* rhombohedral Hf$_{2}$W$_{3}$ in R$\bar{3}$m: GGA-PBEsol (remark: without LO-TO splitting) highest phonon wavenumber at q = 0 (without LO–TO splitting) 183 cm⁻¹
* tetragonal Sn$_{4}$CGe$_{3}$ in P$\bar{4}$m2: r²SCAN mass per unit volume 5.808 g/cm3, avg. NN distance r$_{NN}$ 2.511 angstrom, cell parameter a 4.138 angstrom, c 11.77 angstrom, mean distance d$_{avg}$ of the 4 nearest atoms from the Sn site 2.544 angstrom
* monoclinic InAl$_{2}$GaBAs$_{5}$ in Cm, +2% biaxial strain in the (001) plane: HSE distance from Al to its farthest first-shell neighbor 2.515 angstrom, relative change in the (001) interplanar spacing -1.579 %
* chalcopyrite zinc tin antimonide, +1.2% biaxial strain in the (001) plane: optPBE-vdW V/N 34 Å³ per atom
* Be6S5O in P31m: rVV10 computed band gap E$_{g}$ 3.5 eV
* orthorhombic SnCSi in Imm2, +2.4% biaxial strain in the (001) plane: LDA+SOC computed band gap E$_{g}$ 0.0 eV
* tetragonal Y$_{5}$Co$_{4}$Cu in P4/mmm, on the lattice of Sc5Co4Cu: GGA-PBEsol (remark: without LO-TO splitting) highest phonon wavenumber at q = 0 (without LO–TO splitting) 252 cm⁻¹
* wurtzite beryllium oxide, +5.4% shear strain between [11-20] and [0001]: HSE computed band gap E$_{g}$ 9.4 eV [measured: unstrained BeO (P63mc): band gap 10.4 eV]